formula & space group & system & functional & remark & net μ_spin per cell [μ_B] & largest local spin magnetic moment μ_spin [μ_B] \\
\hline
GeSb2Te4 (GST124) & R3m & substitutional Co impurity at the Ge site, on 1 of 4 sublattice sites & optB88-vdW & doubtful: the moment doesn't fit the electron count, so bands are partly filled on this k-mesh & 2.534 & 1.568 \\